DFT results

r2SCAN+rVV10 run on orthorhombic Ca₃Mn₂O₇ [Cmc2₁] (remark: not the ground state) finished: largest atomic spin magnetic moment = 2.572 Bohr magnetons
r2SCAN meta-GGA run on ε-tantalum nitride [P-62m], cerium-on-tantalum substitution (Ce_Ta) (3-fold site), 1 of 18 replaced (remark: doubtful: the average over energy may be far from the value at the Fermi level itself, and can even change the other way) finished: DOS near E_F (about ±0.4 eV) = 0.194 states/eV per atom
HISS+SOC run on W₄MoS₆Te₄ [Cm], 2D sheet, number of layers: 2 finished: calculated minimum direct energy gap = 1.079 eV
GGA-PBEsol run on Sc₃Ru₂Co [P4/mmm] finished: DOS near E_F (about ±0.2 eV) = 0.728 states/eV per atom, arithmetic mean of the Voigt and Reuss shear moduli = 63.39 GPa, Young's modulus (Voigt–Reuss–Hill average) = 166.3 GPa, C11 = 263.6 GPa, C12 = 87.26 GPa, C13 = 91.97 GPa
HSE06 hybrid DFT run on Ti₃Ru₂Pt [P4/mmm], (1 1 0)-oriented surface, 4.4 Å slab (remark: doubtful) finished: DOS near E_F (about ±0.2 eV) = 0.510 states/eV per atom
r2SCAN meta-GGA run on RbCdSbBr₆ [P312] finished: C44 = 5.85 GPa, ν_VRH = 0.332, aggregate compressional wave velocity V_P = 2.218 km/s, transverse sound velocity v_t of the polycrystalline aggregate = 1.111 km/s, Debye temperature from elastic constants = 110.2 K
GGA-PBEsol run on MnZn₃Te₄ [P-42m], bismuth-on-tellurium substitution (Bi_Te), 1 of 16 replaced finished: unit cell dimension a = 6.090 Å, c lattice constant = 6.117 Å, doped-site bond distance d_avg, averaged over the 4 nearest neighbours = 2.681 Å, relative change in mean atomic volume = 0.174 %
BEEF-vdW run on Cs₂HgClBr₃ [Immm], (1 0 0)-oriented surface, 5.4 Å slab (remark: doubtful: it includes the strain energy of another functional's geometry) finished: surface energy γ = 0.15 J/m²
SCAN run on calcium peroxide [Pna2₁], (0 1 0)-oriented surface, 5.4 Å slab (remark: doubtful: it includes the strain energy of another functional's geometry) finished: surface energy γ = 1.53 J/m²
HSE06 hybrid DFT run on YPdGa2 [Cmcm], Ge substituting for Ga, 1 in 16 finished: DOS near E_F (about ±0.4 eV) = 0.307 states/eV per atom
r2SCAN meta-GGA run on In4AlSb5 [I-4m2], (100) surface, 6.9 Å film finished: surface energy γ = 0.50 J/m²
rMS-RPBEl run on CeNi₉Si₂ [I4₁/amd] (remark: doubtful: it includes the strain energy of another functional's geometry) finished: formation energy = -0.46 eV atom⁻¹
HSE06 hybrid DFT run on 2H-YCuO₂, antimony-on-copper substitution (Sb_Cu), 1 of 8 replaced (remark: doubtful) finished: calculated maximum gap around the Fermi energy = 1.659 eV, calculated energy of the lowest unoccupied state relative to the highest occupied state = 0.000 eV, cell spin magnetic moment = 0.500 Bohr magnetons, largest atomic spin magnetic moment = 0.211 Bohr magnetons [lab value: undoped YCuO2 (phase not stated): optical gap = 3.5 eV]
DFT-LDA run on MoIr₃O₈ [R-3], fluorine-on-oxygen substitution (F_O) (next to 3 Ir), 1 of 16 replaced finished: ΔE_sub = 0.70 eV
r2SCAN meta-GGA run on CaLaAgSe₃ [Cmcm], neutral lanthanum monovacancy (V_La), 36-site supercell, all Δμ = 0 relative to the elemental phases (remark: doubtful: the cell's symmetry or starting geometry may have kept it from a lower structure) finished: defect formation enthalpy ΔH_f = 8.19 eV
GGA-PBEsol run on RuNi₄Ag₃ [P1] finished: V/N = 13.1 Å³/atom